Calculated properties

| Compound | System | Functional | Remark | Result |
|---|---|---|---|---|
| amorphous oxide of In and Zn in the atomic ratio 2:1 | In atom (bonded to 5 O and 1 H; to 5 O without the defect; 2.07 Å from the defect) at interstitial H (charge -1; as H on metal; nearest metals Zn at 1.7 Å, In at 2.1 Å, In at 3.0 Å, Zn at 3.3 Å and In at 3.9 Å) | r²SCAN | such values missed their lab check, which had only other elements; a learned potential made the glass; usually not the lowest form at this charge | ¹¹⁵In quadrupolar coupling constant C_Q 113 MHz; quadrupolar asymmetry parameter ηQ 0.22 |
| amorphous oxide with a metal composition of In:Ga:Zn = 4:1:1 | In atom (bonded to 5 O; to 6 O without the defect; 2.46 Å from the defect) at an O vacancy (charge 0; the missing O was bonded to 2 In and 1 Ga; nearest metals Ga at 1.6 Å, In at 1.8 Å, In at 2.5 Å, In at 3.3 Å and In at 3.5 Å) | HSE06 on r2SCAN geometries | such values missed their lab check, which had only other elements; a learned potential made the glass | ¹¹⁵In quadrupolar coupling constant C_Q 330 MHz |